{"compound": "Cl diffusion along the coincidence interface of Mo(110) with Ti(0001)", "system": "matched at 15:14 surface cells, rotated by 0.4°, Ti strained by 1.4% and -0.6%", "method": "r2SCAN", "remark": "this method missed its lab check; an idealized interface; metastable, as the host can rebuild around the defect; the defect probably lies lower away from the interface; not relaxed in its magnetic state; may depend on the cell's width; the interface's composition is only metastable; a lower structure of the clean boundary exists", "Cl interstitial/interstitialcy migration energy, [-111] direction [eV]": 3.17}